Simulation summary

crystal & symmetry & system & functional & N(E) within ~0.4 eV of EF [states/eV per atom] & spin polarisation of the electronic states near the Fermi level [%] & total spin magnetic moment of the cell [Bohr magnetons] & max. atomic spin moment ms [Bohr magnetons] \\
\hline
FePt3Ni12 & I4/mmm & neutral V_Pt (site 1 of 2), 32-atom simulation cell & DFT-r2SCAN & 1.042 & -69.45 & 26.9 & 3.219 \\